Calculated properties

Within HSE06 hybrid DFT, an oxygen vacancy with 2 nearby Hf replaced by 2 Al, near the interface of monoclinic HfO<sub>2</sub>(001) with amorphous SiO<sub>2</sub> (0.2 Å from interface 1 in m-HfO<sub>2</sub>) (remark: one site in one model; involves a charge at which the stack's own anions bond to each other; its depth differs with its charge; this method missed its lab check) is found to have a transition level above valence band of monoclinic HfO2 (+2/+1) of 0.80 eV.